Simulation summary

compound & symmetry & system & method & remark & result \\
\hline
TiN (titanium(III) nitride) & Fm$\bar{3}$m, #225 & vacancy-mediated migration of Sn, substitutional on the N site, paired with V_N & RPBE on r2SCAN geometries & not checked against measurements & vacancy–solute binding energy, positive for attraction 0.28 eV \\
amorphous gallium-zinc oxide (5:1 Ga:Zn) & - & O atom (of a hydroxyl; neighbours Ga at 1.89 Å (which has 4 O), Ga at 1.94 Å (4 O); H at 0.968 Å; 0.97 Å from the defect) at interstitial H (charge +1; as a hydroxyl; nearest metals Ga at 2.5 Å, Ga at 2.6 Å, Ga at 3.1 Å, Ga at 3.4 Å and Ga at 3.5 Å) & LAK on r2SCAN geometries & such values missed their lab check; a learned potential made the glass & ¹⁷O C_Q 8.06 MHz; EFG asymmetry parameter η 0.68 \\
adsorbate-free Ta(110) & - & gain peak (mostly the C-H stretch of CH bonded to two C and Ru) in the infrared difference spectrum (after less before, reacting groups only, field normal to the surface, 20 cm-1 line width) of the step RuCp2 → Ru(C5H5)* + C5H5*, A$_{cell}$ = 1.2 nm² & r2SCAN+rVV10 & not checked against measurements; the product may have lower forms & IR intensity gain per cell, expressed as a single line of equal peak height 2.0 km/mol \\
conversion of surface-bound cyclo[CCH(O)CHCHCH] to cyclo[C(O)CCHCHCH] by O adatoms, with OH* as co-product, on Cu(111) & - & - & optB88-vdW//rev-vdW-DF2 & not checked against measurements & reaction energy for separately adsorbed reactants and products -0.70 eV \\
one adsorbed Sb atom on an Ni(100) substrate & - & - & transition-state theory on RPBE & the same calculation in r2SCAN+rVV10 missed its lab check on barriers & single-path hopping rate in the most favorable direction at 25 °C 1.2 s⁻¹; single-path hopping rate in the most favorable direction at 100 °C 350 s⁻¹; single-path hopping rate in the most favorable direction at 250 °C 230000 s⁻¹; single-path hopping rate in the most favorable direction at 400 °C 8.5e+06 s⁻¹ \\
the aqueous cleavage of the Si-H bond of Si(SiH3)2(OH)-H (a cluster model of silicon) by F⁻ with NH4⁺ & - & 3 further explicit waters, etchant at 1 mol/L, its parts already together, associative path & LC-ωPBE-D3(BJ)/SMD//B3LYP-D4 & this method missed its lab check; the change with temperature is unreliable & log₁₀(k$_{TST}$/s⁻¹) per bond (80 °C, [preassociated etchant] = 1 M) -0.3 \\
InGaZnO$_4$ in the amorphous phase & - & O atom (bonded to 1 In, 1 Ga and 1 Zn; 3.28 Å from the defect) at an O vacancy holding one H (charge -1; as H on metal; the missing O was bonded to 2 In, 1 Ga and 1 Zn; nearest metals In at 1.8 Å, Zn at 1.9 Å, Ga at 2.3 Å, In at 2.6 Å and Zn at 3.0 Å) & LAK on r2SCAN geometries & such values missed their lab check; a learned potential made the glass; it may ionize in a larger cell; metals trap two of the electrons, and in HSE06 such forms are almost never as stable as charge +1 & ¹⁷O C_Q 3.64 MHz \\
wurtzite gallium mononitride & - & H–Sn complex ($\mathrm{H_{i}}$–$\mathrm{Sn_{Ga}}$), charge +1, spin 1/2, about Cs symmetry, nucleus: Ga with 4 N at 1.93 to 1.96 Å, 3.23 Å from the atom with the most spin, mean of 2 alike & PBEsol on HSE06 geometries & this charge is never the stable one; the isotropic part lacks core polarization & isotropic hf interaction constant a of ⁶⁹Ga -11.2 MHz; dipolar hyperfine coupling T(⁶⁹Ga) (A∥ = A$_{iso}$ + 2T) -0.38 MHz \\
gas-phase dissociative ionization e⁻ + YEt2(OH) → YEt(OH)⁺ (rearranged) + C2H5 + 2 e⁻ & - & - & r2SCAN-D4//ωB97X-D3(BJ) & not checked against measurements & thermochemical onset at 0 K 7.76 eV \\
monolayer SnSiTe$_2$ in the SnS structure, Si and Te on top, Sn and Te at the bottom & - & in a form that is relaxed from a start with the two planes slid opposite ways, and the metals close together between the chalcogens, on the polar form's lattice & DFT-LDA & not checked against measurements & relative energy E$_{rel}$ with the polar configuration as reference -153.24 meV per 4-atom cell \\
reaction Rh(MeCp)* → Rh(cyclo[C(CH2)CHCHCHCH])* + H* on Rh(100) & - & - & harmonic transition-state theory on r2SCAN+rVV10//rev-vdW-DF2 & the same calculation in rev-vdW-DF2 missed its lab check on barriers; a ligand is bound by another atom than usual; an adsorbate's ring lies on the surface, and has nearly left its metal; the barrier may be too low, as DFT didn't follow the whole path & log10 k$_f$(200 °C) in s⁻¹ 9.0; log10 k$_f$(300 °C) in s⁻¹ 9.7; log10 k$_f$(400 °C) in s⁻¹ 10.2 \\
product complex of the gas-phase abstraction MoO2(acac)2 + OH → MoO2(CH3C(O)CHC(CH2)O)(acac) + H2O & - & doublet; acac: acetylacetonate & ωB97M-V//ωB97X-D3(BJ) & not checked against measurements & enthalpy minus the summed enthalpies of the isolated reactants, all at 298 K -132.8 kJ mol⁻¹ \\
amorphous In-Zn oxide (In:Zn = 1:2) & - & In atom (bonded to 5 O at 2.09 to 2.13 Å), defect-free, quenched sample 3 & HSE06 on r2SCAN geometries & such values missed their lab check, which had only other elements; a learned potential made the glass & ¹¹⁵In quadrupolar coupling constant C_Q 278 MHz \\
Ta$_4$N$_3$ & I4/mmm, #139 & V_N–H complex, minimum-energy V_N site, H neighbors: 6 Ta & PBEsol on rescaled r2SCAN geometries & not checked against measurements; a site further from the vacancy may bind it more & ZPE-uncorrected E$_{bind}$(H_i–vacancy) with attraction taken as positive -0.16 eV; zero-point-corrected vacancy binding energy E$_{bind}$ of interstitial H (ZPE from r2SCAN, positive when binding is favorable) -0.20 eV \\
diamond cubic elemental silicon & - & Te–Al complex ($\mathrm{Te_{Si}}$–$\mathrm{Al_{Si}}$), spin-1/2 defect with charge 0 in a roughly C_3v configuration & PBEsol on HSE06 geometries & the cell is far too small for this state & N↑ − N↓ summed over all Al atoms 0.02 electrons; N↑ − N↓ summed over all Si atoms 0.95 electrons; N↑ − N↓ summed over all Te atoms 0.03 electrons \\
Ti & P63/mmc & S on Ti's site at the top of the slip by 1/3[-12-10] on (10-10) & r2SCAN meta-GGA & not checked against measurements; a lower structure may be missing; this method probably overstates the magnetism & E$_{seg}$ at the site nearest the fault plane, negative for binding -0.181 eV; ΔE$_{seg}$ (most favorable site near the fault, negative = segregation favored) -0.725 eV \\
Mo2C & Pbcn & Na on Mo's site & optB86b-vdW on r2SCAN geometries & not checked against measurements & solution energy of Na relative to bulk Na and bulk Mo 2.63 eV \\
hydrogen-passivated Ge(100)-2×1 surface with a single H on every dimer atom & - & surface Ge atom (bonded to H and 2 Ge, and to N of the adsorbate; level with the adsorbate-free surface's top heavy atom) beside reacted NF3 (split into F2N (on Ge) and F (on Ge)), surface concentration Γ = 0.78 nm⁻² & r2SCAN ΔSCF on r2SCAN+rVV10 geometries & a 3p hole stands in for the 3d one; other products may be lower & Ge 3d5/2 BE (vs. E$_{vac}$ of the adsorbate-free surface, one-point calibration to experiment) 34.15 eV; Ge 3d5/2 core-level shift with respect to the substrate line 0.49 eV; initial-state part of BE(Ge 3d5/2) − BE(substrate Ge 3d5/2) 0.14 eV; relaxation contribution to the Ge 3d5/2 chemical shift with respect to the substrate peak 0.35 eV \\
the gas-phase ion-pair formation e⁻ + Si(nBu)Cl3 → Si(nBu)Cl2⁺ + Cl⁻ + e⁻ & - & - & CCSD(T)//ωB97X-D3(BJ) & not checked against measurements & thermochemical onset at 0 K 8.08 eV \\
a-HfO$_2$ (6.7 OH/nm²) & - & C atom (bonded to 3 H and Al; one of 2 alike) of intact adsorbed AlHMe2, surface concentration Γ = 0.84 nm⁻² & r2SCAN ΔSCF on r2SCAN+rVV10 geometries & not checked against measurements; one small patch, and a learned potential made the glass & core-level C 1s binding-energy shift (relative to C bonded to 3 H and Al in gaseous AlHMe2) -1.95 eV; initial-state part of the C 1s shift (relative to C bonded to 3 H and Al in gaseous AlHMe2) -0.77 eV; final-state (screening) part of the C 1s shift (relative to C bonded to 3 H and Al in gaseous AlHMe2) -1.18 eV \\
amorphous gallium-zinc oxide (2:1 Ga:Zn) & - & Zn atom (bonded to 4 O; 3.67 Å from the defect) at an O vacancy holding one H (charge -1; as H on metal; the missing O was bonded to 3 Ga; nearest metals Ga at 1.2 Å, Ga at 1.8 Å, Ga at 2.8 Å, Ga at 2.9 Å and Zn at 3.5 Å) & HSE06 on r2SCAN geometries & such values missed their lab check; a learned potential made the glass; metals trap two of the electrons & ⁶⁷Zn quadrupole coupling constant (C_Q) 32.4 MHz \\
α-aluminum(III) oxide & R$\bar{3}$c, #167 & Na on the Al site ($\mathrm{Na_{Al}}$), spin state with total moment 2 μB for defect charge +2 and 3 μB for defect charge +1, metastable form of the defect at charge +1 & DD-r2SCAN & the spin is unsure; a lower electronic state was found; the carrier changes its orbital on the way; from an extrapolated curve; such barriers missed their lab check, and real ones can be far lower & electron capture barrier E$_b$ (classical, CCD, initial charge state q = +2) 0.95 eV \\
amorphous Al$_2$O$_3$/amorphous InGa$_3$Zn$_2$O$_8$ heterostructure & - & Ga vacancy with added H (charge -2; 1.6 Å into the amorphous InGa3Zn2O8 from the interface; nearest its centre are O at 1.0 Å, Zn at 1.3 Å and H at 1.3 Å) in a stack & PBEsol on HSE06 geometries & atoms' shifts narrowly missed their lab check; one small model of the interface; includes a wider rearrangement of the stack; atoms move off their sites & defect-induced O 1s core-level binding-energy shift without final-state effects, for an individual atom 1.0 Å from the defect centre 0.03 eV; defect-induced Zn 2p core-level binding-energy shift without final-state effects, for an individual atom 1.3 Å from the defect centre -1.36 eV; defect-induced O 1s core-level binding-energy shift without final-state effects, for an individual atom 2.3 Å from the defect centre -1.06 eV; defect-induced O 1s core-level binding-energy shift without final-state effects, for an individual atom 2.5 Å from the defect centre -1.50 eV; defect-induced O 1s core-level binding-energy shift without final-state effects, for an individual atom 2.7 Å from the defect centre -0.86 eV; defect-induced Ga 2p core-level binding-energy shift without final-state effects, for an individual atom 2.8 Å from the defect centre -0.18 eV \\
Al$_{0.25}$Ga$_{0.75}$N/GaN(0001) with the Al$_{0.25}$Ga$_{0.75}$N coherently strained to the substrate & - & N atom (bonded to 4 Ga at 1.91 to 1.97 Å; 2.6 Å from the defect's centre; 1.6 Å into the GaN from the interface at the Ga face (0001) of GaN) at an N vacancy with added F (charge 0; 2.2 Å into the GaN from the interface at the Ga face (0001) of GaN) in a stack & HSE06 hybrid DFT & one small model of the interface; the alloy is an ordered stand-in & IAO-derived net atomic charge q(N) in the ground state -0.86 e \\